Simulation summary

crystal  space group  method  result
hexagonal Co1 Ge2 Ti6  P$\bar{6}$2m, hexagonal  r2SCAN  density of electronic states at ε$_F$ 0.71 per eV per atom
triclinic Mg2 Nb2 O7  P$\bar{1}$, triclinic  r2SCAN  density of states effective mass for electrons 6.9 m_0; conduction-band effective DOS at 300 K 4.6e+20 cm⁻³; energy distance from the lowest conduction band to the next 0.05 eV; effective hole mass 4.2 m_0; density of states effective mass of holes 4.5 m_0; hole effective density of states (Nv) at 300 K 2.4e+20 cm⁻³